LiYTe₂ in P4/mmm, No. 123 | PBEsol | softest optical mode frequency at q = 0 (negative if unstable) 26.86 cm⁻¹
CuAuIn₂ in P4/mmm, No. 123, 10 GPa | MACE-MPA-0 (machine-learned potential) | softest optical mode frequency at q = 0 (negative if unstable) 79.37 cm⁻¹